Computed values

According to r²SCAN+rVV10, a Li(110)/Nb2C(01−12) stack has a work of separation of 2.10 J/m², a work of adhesion (at most twice the metal's surface energy) of 1.10 J/m², a contact angle of 0 degrees and a spacing of 1.63 Å.